Computed values

Formula; System; Theory; Remark; Energy of the segregated solute minus that of the solute on a substitutional site in bulk CoSi2 [eV]
Cu substituting for Si at the Σ5 (310)[001] symmetric tilt grain boundary in fluorite CoSi2; solute swapped for a Si atom 1.1 Å from the plane of the boundary, one per 0.89 nm² of boundary area; r²SCAN; not checked against measurements; -0.60